* SiO₂(101) (α-cristobalite, 4.9 single silanols/nm²), band of the O-H stretch of OH bonded to Si (2 modes per cell) at the reacting site before the step O-H* + RuCp2 → O-Ru(C5H5)* + CpH, lateral cell size 1.6 nm²: DFT (PBEsol) (remark: not checked against measurements; rough, from few k-points) integrated IR absorption intensity per cell, summed over both in-plane polarisations 790 km/mol